Simulation summary

a regular Ge-Ge bond with added F near the interface of nitrided GeO2 on Ge(001), 1.1 Å into the Ge from interface 2 / HISS (remark: one site in one model; one charge is only metastable; the same calculation in HSE06 missed its lab check) / transition level above valence band of Ge (+1/0) 0.98 eV